DFT (r2SCAN) run on Al2Pt2Sr (#139) finished: unscreened Drude ħω_p = 5.85 eV, lowest unscreened intraband plasma energy over electric-field directions = 4.25 eV, lowest bulk plasmon energy = 13.87 eV, LSPR quality factor −ε′/ε″ (λ = 633 nm) = 1.1, solar absorptance of an opaque sample = 30 %, luminous transmittance T_lum for a 10 nm thin film = 35 %